DFT results

GaAl2N3 (C222), +1% biaxial strain in the (100) plane
functional: LDA
hole effective mass (harmonic mean over directions): 0.614 m_0

ordered In0.5Al0.5N (P3m1, #156)
functional: PBE
hole effective mass (harmonic mean over directions): 0.393 m_0

Hf2 O8 Si1 Zr1 (R3m, #160)
functional: r²SCAN
remark: doubtful
hole effective mass (harmonic mean over directions): 7.659 m_0

O6 Si2 Sn1 (C222, #21)
functional: r²SCAN+rVV10
hole effective mass (harmonic mean over directions): 1.893 m_0

Cu3 In2 O6 Sc1 (P-3m1, #164)
functional: PBEsol+U
hole effective mass (harmonic mean over directions): 5.309 m_0
Voigt–Reuss–Hill shear modulus: 34.86 GPa
Young's modulus (Voigt–Reuss–Hill average): 96.16 GPa
elastic modulus C11: 183.8 GPa
elastic modulus C12: 74.05 GPa

RuSbS (P21/c)
functional: PBEsol
hole effective mass (harmonic mean over directions): 0.592 m_0

ordered AlP0.5As0.5 (P-4m2, #115), at the lattice parameters of Ga2PAs
functional: LDA
hole effective mass (harmonic mean over directions): 0.290 m_0

InGaAl2Sb4 (Pmm2)
functional: PBE
hole effective mass (harmonic mean over directions): 0.092 m_0

Cl1 Cs1 O3 (P21/m, #11)
functional: PBEsol
remark: doubtful
hole effective mass (harmonic mean over directions): 4.510 m_0

Ca1 O6 Sn1 Ti2 (Pmm2, #25)
functional: PBE
hole effective mass (harmonic mean over directions): 1.214 m_0

As1 Cu1 H2 O4 (Pna21, #33), -1.5% [010] uniaxial strain, lateral dimensions fixed
functional: PBE
remark: doubtful: the gap is so narrow that the bands may be inverted
hole effective mass (harmonic mean over directions): 4.141 m_0

Sr2CaTi2O7 (I4mm), +1.5% biaxial strain in the (100) plane
functional: PBE
hole effective mass (harmonic mean over directions): 1.415 m_0
energy difference ΔE with respect to the unstrained lattice: 4.866 meV per atom
mean in-plane stress (negative in compression): 4.162 GPa